Simulation summary

c-elemental silicon, Ge-N pair (Ge_{Si}–Nᵢ), charge -1, C1 symmetry, atom: the defect's N, with 2 Si as neighbours
functional: DFT-r2SCAN
Si–N–Si bond angle: 141 °